Ge₂Si (space group C2/m), (100) slab, 17.8 Å film, hydrogen-capped / HSE06@PBE / ionization potential (IP): 4.62 eV
Ca₂NCl (space group R-3m), (11-20) slab, 7.2 Å film / HSE06@PBE / ionization potential (IP): 3.55 eV
WZ InP, (11-20) slab, 6.3 Å film / HSE06@PBE / ionization potential (IP): 5.88 eV; vs measured: InP (F-43m): ionisation energy 5.7 eV (sum of gap and electron affinity)
gamma-SnF2 (space group P41212), (001) surface, 8.2 Å film / PBEsol / ionization potential (IP): 5.78 eV
Hg₃AsSe₃SI (space group P6₃mc), free-standing 2D crystal, 2 layers / r2SCAN+D3(BJ) (remark: doubtful) / ionization potential (IP): 5.45 eV
Mg₅S₄Te (space group I-4m2), (100) slab, 8.3 Å film / PBEsol / ionization potential (IP): 5.14 eV
InAlGa2S6 (space group Cm), (010) surface, 3.7 Å film / PW91 / ionization potential (IP): 5.46 eV
GeSi5 (space group Imm2), (010) surface, 17.4 Å film, hydrogen-capped / PBEsol / ionization potential (IP): 4.51 eV
monoclinic InSe, free-standing 2D crystal, 1 layer / HSE06@PBE / ionization potential (IP): 5.79 eV
LaBO3, (010) film, about 8 Å thick / PBEsol / ionization potential (IP): 6.33 eV
SnSSe (space group C2/m), free-standing 2D crystal, 1 layer / PBE+D3(BJ) / ionization potential (IP): 6.12 eV
InGa₅Se₃Te₂S, free-standing 2D crystal / PBEsol (remark: doubtful) / ionization potential (IP): 5.52 eV